First-principles data

reaction of ZrF3I with HI to form ZrF2I2 and HF in the gas phase by ωB97X-D3(BJ) → Zr-I distance (new bond in the first product) 2.66 Å, Zr-I Mayer bond order (new bond in the first product) 1.14, Hirshfeld charge on the Zr in the first product 0.70 e, H-F distance (new bond in the second product) 0.93 Å, H-F Mayer bond order (new bond in the second product) 0.97